Computed values

HSE06 gives interstitial P in zinc-blende InP in F-43m (charge 0, spin 1/2, about Cs symmetry, nucleus: P with 4 In at 2.52 to 2.56 Å, 4.16 Å from the atom with the most spin, mean of 2 alike) (remark: the isotropic part lacks core polarization) an A_iso(³¹P) of 26.7 MHz and a ³¹P anisotropic hyperfine coupling constant b (A∥ = a + 2b) of 3.75 MHz.
DD-PBE0 on HSE06 geometries predicts that a vacancy of P in zinc-blende GaP in F-43m (charge +2, spin 1/2, about C3v symmetry, nucleus: P with 4 Ga at 2.35 to 2.37 Å, 5.77 Å from the atom with the most spin, mean of 6 alike) (remark: this charge is never the stable one; the isotropic part lacks core polarization) has an A_iso(³¹P) of 13.8 MHz and a ³¹P anisotropic hyperfine coupling constant b (A∥ = a + 2b) of 1.22 MHz.